Calculated properties

rhombohedral Sn$_{5}$Se$_{2}$Te$_{3}$ (No. 166), +2.4% [0001] uniaxial strain | r2SCAN | lattice constant a 4.373 Å | lattice constant c 55.10 Å | density 6.191 g/cm³ | mean distance to the nearest neighbour 3.108 Å | shortest distance from Te to its first shell of neighbours 3.174 Å | longest distance from Te to its first shell of neighbours 3.180 Å
tetragonal barium ruthenium niobium oxide (Ba$_{2}$RuNbO$_{6}$) (No. 123), +1.5% biaxial strain parallel to (110) | PBEsol | lattice constant a 4.059 Å | lattice constant c 8.130 Å | density 7.002 g/cm³ | mean distance to the nearest neighbour 2.164 Å | shortest distance from O to its first shell of neighbours 1.981 Å | longest distance from O to its first shell of neighbours 2.084 Å
hexagonal indium gallium aluminum sulfide (In$_{2}$GaAlS$_{6}$) (No. 187) | PBE | lattice constant a 3.997 Å | lattice constant c 15.50 Å | density 4.016 g/cm³ | mean distance to the nearest neighbour 2.461 Å | shortest distance from In to its first shell of neighbours 2.681 Å | longest distance from In to its first shell of neighbours 2.688 Å
orthorhombic intermetallic Y$_{5}$Fe$_{2}$Co$_{3}$Ga (No. 63) | PBE | lattice constant a 4.189 Å | lattice constant b 10.12 Å | lattice constant c 20.41 Å